DFT results

DFT-r2SCAN gives the crystalline Mo$_{3}$HfC$_{4}$–a-Al$_{2}$O$_{3}$ interface, interfacial oxygen 4.5 nm⁻² (remark: a learned potential made the glass) a work function of the separated electrode of 5.101 eV.

r2SCAN+rVV10 predicts that a film of V$_{5}$Si$_{3}$(101) on PbSb$_{2}$O$_{6}$(11$\bar{2}$0) has a shortest distance across the interface of 1.68 Å and a dipole potential step across the interface of -0.33 eV.

r2SCAN with hybrid band edges gives an a-B$_{0.5}$Si$_{0.5}$O$_{0.39}$N$_{0.91}$ gate dielectric on GaN (remark: a learned potential made the glass; this method failed a lab check: barrier for electrons) an electron injection barrier of 3.279 eV.

r2SCAN with HSE06 band edges gives ZrRuSi on a Cd$_{2}$SeTe(001) substrate (remark: this method failed its lab check) a Schottky barrier to the conduction band of -0.05 eV and a Schottky barrier to the valence band of 1.15 eV.

r2SCAN+rVV10 predicts that a film of Sr$_{2}$Si(100) on Mg$_{2}$Ge(110) has an ideal work of separation (W$_{sep}$) of 1.06 J/m², a shortest distance across the interface of 2.51 Å and a dipole potential step across the interface of -2.04 eV.

r2SCAN+rVV10 gives Co(0001) on CaMoO4(112) (scheelite structure) (remark: the interface didn't stay intact) a separation between the metal and substrate slabs of 1.31 Å.

DFT-r2SCAN gives MoSi$_{2}$(110)/Si(001) interface with interstitial Cl (1.12×10¹⁴ atoms/cm²) (remark: another sort of site lies lower; an idealized interface; this method failed its lab check) an electron Schottky barrier height of 0.66 eV and a p-type Schottky barrier height of 0.12 eV.

r2SCAN with HSE06 band edges predicts that Lu5Si3 on GaN(000-1) (remark: this method failed its lab check) has a Schottky barrier to the conduction band of 0.42 eV and a Schottky barrier to the valence band of 2.73 eV.

DFT-r2SCAN gives the crystalline Mo–a-ZrO$_{2}$ interface, interfacial oxygen 4.5 nm⁻² (remark: a learned potential made the glass; this method failed its lab check) a metal gate effective work function of 4.212 eV.

r2SCAN+rVV10 predicts that NiAl(110)/B-terminated TaB$_{2}$(0001) (aluminium diboride type) has a separation work of 3.02 J/m², a work of adhesion (capped at twice the metal surface energy) of 3.02 J/m², a Young–Dupré contact angle of 59 degrees and a separation between the metal and substrate slabs of 1.78 Å.

DFT-r2SCAN predicts that TiN(001) film on InP(001) substrate, Si on the In site at the interface (0.72×10¹⁴ atoms/cm²) (remark: the Fermi level reaches a band edge; an idealized interface; this method failed its lab check on Si and Ge) has a change in n-type Schottky barrier height (doped − undoped) of -0.45 eV.

r2SCAN+rVV10 gives a film of Rh(110) on HoAuSn(110) (remark: this method failed a lab check: work of separation) an ideal work of separation (W$_{sep}$) of 3.89 J/m².

r2SCAN with HSE06 band edges gives Fe on a F-terminated diamond(111) substrate (remark: this method failed its lab check) a Schottky barrier to the conduction band of 0.25 eV and a Schottky barrier to the valence band of 5.04 eV.

r2SCAN+rVV10 with HSE06 band edges predicts that the Pb(100)/single-layer MoSi$_{2}$N$_{4}$ junction (remark: this method failed a lab check: a barrier's change between two contacts, against spectra) has a Schottky barrier to the conduction band of 0.177 eV and a Schottky barrier to the valence band of 2.20 eV.

r2SCAN with HSE06 band edges gives RhSi on a Si(111) substrate, with S segregation (remark: this method failed its lab check) a Schottky barrier to the conduction band of 0.29 eV and a Schottky barrier to the valence band of 0.83 eV.

r2SCAN+rVV10 gives a film of NbB$_{2}$(10$\bar{1}$1) on RbH(100) (remark: this method failed a lab check: work of separation) an ideal work of separation (W$_{sep}$) of 0.91 J/m².